DFT results

* SnGeSiN₄ (Cc), In_Sn defect, site fraction 1/4: PBEsol net spin moment of the cell 0.999 μB, largest spin moment on one atom 0.125 μB
* SnSiO4 (P-421m), neutral Sn vacancy, 24-atom cell: PBEsol (remark: doubtful: the cell isn't fully relaxed) net spin moment of the cell 2.399 μB, largest spin moment on one atom 0.366 μB
* Zr₂GeSiO₈ (I-4), Ta_Zr defect (site 1 of 2), site fraction 1/4: LDA net spin moment of the cell 1 μB, largest spin moment on one atom 0.663 μB
* B20 cobalt monosilicide, Mn_Co defect, site fraction 1/16: PBEsol (remark: doubtful: the moment doesn't fit the electron count, so bands are partly filled on this k-mesh) net spin moment of the cell 1.482 μB, largest spin moment on one atom 0.520 μB
* ScAgO2 (P63/mmc), neutral Sc vacancy, 32-atom cell: r2SCAN net spin moment of the cell 3 μB, largest spin moment on one atom 0.358 μB
* ordered AlSe₀.₅S₀.₅ (P-6m2), neutral Al_S defect, supercell of 72 atoms: PBE+D3 net spin moment of the cell 1 μB, largest spin moment on one atom 0.050 μB
* HfTiZr2Si4O16 (C2), neutral Si vacancy (site 1 of 3), 24-atom cell: PW91 net spin moment of the cell 4 μB, largest spin moment on one atom 0.675 μB
* HfZrGeTiO₈ (I-4), neutral V_Ge defect, supercell of 60 atoms: PBE net spin moment of the cell 4 μB, largest spin moment on one atom 0.742 μB
* LuSi₂TaO₈ (I-4), neutral V_Si defect (site 1 of 2), supercell of 24 atoms: PBE net spin moment of the cell 4 μB, largest spin moment on one atom 0.603 μB
* MgZn₂O₃ (P2₁), neutral V_Zn defect (site 2 of 2), supercell of 24 atoms: PBE net spin moment of the cell 2 μB, largest spin moment on one atom 0.355 μB
* Al₂NP (P3m1), Ge_P defect, site fraction 1/9: r2SCAN (remark: doubtful: the moment doesn't fit the electron count, so bands are partly filled on this k-mesh) net spin moment of the cell 0.629 μB, largest spin moment on one atom 0.142 μB
* ZnSiN₂ (zinc silicon nitride) (P3m1), neutral V_Zn defect, 36-atom supercell, -0.75% in-plane biaxial strain, (0001)-oriented in the ordered crystal's frame: PBEsol (remark: doubtful) net spin moment of the cell 0.220 μB, largest spin moment on one atom 0.046 μB
* ordered Ga₀.₅Al₀.₅N (P3m1), C_N defect (next to 3 Al and 1 Ga), site fraction 1/18: PBE net spin moment of the cell 1 μB, largest spin moment on one atom 0.147 μB
* alpha-cristobalite SiO2 (P41212), neutral Si vacancy, 24-atom cell: r2SCAN net spin moment of the cell 4 μB, largest spin moment on one atom 0.815 μB
* orthorhombic cobalt ditelluride (Pnnm), Ni_Co defect, 12.5% Ni doping: LDA (remark: doubtful) net spin moment of the cell 0.000 μB
* ordered Mg₀.₅Zn₀.₅O (P-4m2), neutral V_Mg defect, supercell of 32 atoms: r2SCAN+D4 net spin moment of the cell 2 μB, largest spin moment on one atom 0.281 μB
* ZnS (R3m), P substituting for S (site 1 of 4), 1 in 16: PBE (remark: doubtful: the moment doesn't fit the electron count, so bands are partly filled on this k-mesh) net spin moment of the cell 0.556 μB, largest spin moment on one atom 0.124 μB
* ordered Zr₀.₂₅Ti₀.₇₅O₂ (Pm), Nb_Ti defect (site 3 of 3), site fraction 1/6: PBE (remark: doubtful: the moment doesn't fit the electron count, so bands are partly filled on this k-mesh) net spin moment of the cell 0.558 μB, largest spin moment on one atom 0.194 μB
* GaAl₅N₆ (Cm), neutral Gaᵢ defect, supercell of 36 atoms: PBE (remark: doubtful) net spin moment of the cell 0.481 μB, largest spin moment on one atom 0.034 μB
* HfZrSnSe₆ (P3m1), Sc_Zr defect, site fraction 1/4: PBE+D3(BJ) (remark: doubtful) net spin moment of the cell 0.214 μB, largest spin moment on one atom 0.011 μB
* CdHgSTe (P3m1), V substituting for Cd, under +0.8% of biaxial strain in the (0001) plane (on the ordered crystal's own axes), 25% V: AM05 (remark: doubtful: the moment doesn't fit the electron count, so bands are partly filled on this k-mesh) net spin moment of the cell 2.542 μB, largest spin moment on one atom 2.091 μB
* Sb4S3Te3, Cl substituting for S (5-fold site) in a sheet, 1 in 6: PBEsol (remark: doubtful) net spin moment of the cell 0.286 μB, largest spin moment on one atom 0.034 μB
* SrAu₂O₄ (I4₁/a), neutral V_Sr defect, supercell of 28 atoms: r2SCAN net spin moment of the cell 2 μB, largest spin moment on one atom 0.148 μB
* PbCdI₄ (P3m1), In_Cd defect, site fraction 1/4: HSE06 (remark: doubtful) net spin moment of the cell 0.500 μB, largest spin moment on one atom 0.167 μB
* WSeS (tungsten sulfide selenide) (P-6m2), vanadium substitutional on tungsten (next to 3 S and 3 Se), 25% V doping: SCAN net spin moment of the cell 0.980 μB, largest spin moment on one atom 1.021 μB
* beta-carborundum, neutral V_C defect, supercell of 32 atoms: r2SCAN net spin moment of the cell 2 μB, largest spin moment on one atom 0.132 μB
* ordered Mg₀.₅Cd₀.₅S (P4/mmm), P_S defect (next to 2 Cd and 4 Mg), site fraction 1/16: WC (remark: doubtful) net spin moment of the cell 0.194 μB, largest spin moment on one atom 0.058 μB
* GeSi₂O₆ (C2), Ga_Ge defect, site fraction 1/4: PBE net spin moment of the cell 1 μB, largest spin moment on one atom 0.156 μB
* RbYS₂ (R-3m), neutral V_S defect, supercell of 28 atoms: optB88-vdW (remark: doubtful) net spin moment of the cell 0.260 μB, largest spin moment on one atom 0.076 μB
* AlNbO₄ (aluminium niobate) (I-4m2), neutral Al_Nb defect, supercell of 30 atoms: PBEsol net spin moment of the cell 2 μB, largest spin moment on one atom 0.301 μB
* cristobalite-type germanium oxide (P4₁2₁2), neutral Fᵢ defect, supercell of 24 atoms: PBEsol net spin moment of the cell 1 μB, largest spin moment on one atom 0.503 μB
* CdZnS2 (P3m1), Sb substituting for Cd, 25% Sb: optB88-vdW (remark: doubtful) net spin moment of the cell 0.312 μB, largest spin moment on one atom 0.172 μB